Simulation summary

crystal	symmetry	method	result
La3CoGe2	Pnma	DFT-r2SCAN	electrons per atom (filled shells, Ge 4s) 1.4; band centre from the Fermi level (filled shells, Ge 4s) -8.09 eV; electrons per atom (filled shells, Ge 4p) 3.0; band centre from the Fermi level (filled shells, Ge 4p) -1.90 eV
orthorhombic Rb$_2$Cd$_3$(SO$_4$)$_3$(OH)$_2$·2H$_2$O	Cmc2$_1$, No. 36	DFT-r2SCAN	electrons per atom (filled shells, Rb 4p) 6.0; band centre from the valence band top (filled shells, Rb 4p) -8.53 eV; electrons per atom (filled shells, Cd 4d) 10; band centre from the valence band top (filled shells, Cd 4d) -5.93 eV; electrons per atom (filled shells, H 1s) 0.3; band centre from the valence band top (filled shells, H 1s) -6.66 eV
orthorhombic Y$_3$Cu$_2$Ga$_7$	Cmmm, No. 65	DFT-r2SCAN	electrons per atom (filled shells, Y 4d) 2.2; band centre from the Fermi level (filled shells, Y 4d) -2.36 eV; electrons per atom (filled shells, Cu 3d) 9.6; band centre from the Fermi level (filled shells, Cu 3d) -3.76 eV; electrons per atom (filled shells, Ga 4s) 1.1; band centre from the Fermi level (filled shells, Ga 4s) -6.48 eV
tetragonal Fe$_3$NiRh$_{12}$	P4/mmm, No. 123	DFT-r2SCAN	electrons per atom (filled shells, Fe 3d) 6.4; band centre from the Fermi level (filled shells, Fe 3d) -3.66 eV; electrons per atom (filled shells, Ni 3d) 8.7; band centre from the Fermi level (filled shells, Ni 3d) -2.22 eV; electrons per atom (filled shells, Rh 4d) 8.2; band centre from the Fermi level (filled shells, Rh 4d) -2.91 eV